Calculated properties

We ran r²SCAN+rVV10 on the (102) face of GaAuCu2Te4 (space group I-42m, #121) (GaAuCu2Te4-terminated, with GaAuCu2Te4 beneath) and found that its mean in-plane tensile surface stress is 0.6 N/m. We ran r²SCAN with HSE06 band edges on the Ga_i defect in GaSr3N3 (space group P63/m, #176) (remark: further charges may be stable) and found that its unpaired-spin count for q = +3 is 0.00, its unpaired-spin count for q = +2 is 1 and its unpaired-spin count for q = +1 is 0.00.